Ba₄Au₂BiP (#47), sheared by +3.38% between the [001] and [010] axes by hybrid DFT (HSE06) -> theoretical minimum direct energy gap 0.924 eV, E(ε) − E(0) 1.963 meV per atom, τ_shear 0.562 GPa
stannite-type Cu₂HgSnTe₄, uniaxially strained by -2.4% along [001] by hybrid DFT (HSE06) -> theoretical minimum direct energy gap 0.390 eV
C4H10F4GeS2 (P21/c) by HISS -> theoretical minimum direct energy gap 6.573 eV
SrTa₂Sb₂O₁₁ (#8) by hybrid DFT (HSE06) -> theoretical minimum direct energy gap 3.767 eV